Computed values

r²SCAN+rVV10 gives the band of the rock of CH3 bonded to N (mixed with the antisymmetric N-C stretch of CH3 bonded to N; the lower in wavenumber of 2 such; 9 modes per cell) at the reacting site after the step Hf-O-H* + Zr(NMe2)4 → Hf-O-Zr(NMe2)3* + HNMe2 (earlier: HfCl4 binds at O-H and loses Cl as HCl, then H2O replaces the grafted group's Cl with OH, releasing HCl (three times)) on α-cristobalite SiO2(101) with 4.9 single silanols per nm² (1.6 nm² cell) (remark: not checked against measurements; the product may have lower forms) a surface-normal component of the infrared intensity per cell of 17 km/mol.